LDA predicts that the manganese copper phosphide MnCuP [Pnma, orthorhombic] (constrained to the MnNiP lattice) has a magnetic moment per atom of 0.33 μ_B/atom.
PBE gives the rubidium manganese telluride Rb2MnTe2 [Ibam, orthorhombic] (biaxial ε∥ = -2.25%, (001) plane) a magnetic moment per atom of 1.00 μ_B/atom.
PBEsol predicts that intermetallic Fe7Co5Ni2 [P2/m, monoclinic] (+2% [001] uniaxial strain, lateral dimensions fixed) has a magnetic moment per atom of 2.06 μ_B/atom.
r²SCAN predicts that Pb3Mn2Ge4O14 [P321] has a magnetic moment per atom of 0.35 μ_B/atom.